Calculated properties

Compound  Space group  Functional  Mass per unit volume [g/cm3]  Energy above the lowest-energy combination of other phases [meV/atom]  Cohesive energy per atom [eV/atom]
RbU2O6  P4mm  r²SCAN  7.11  45  6.39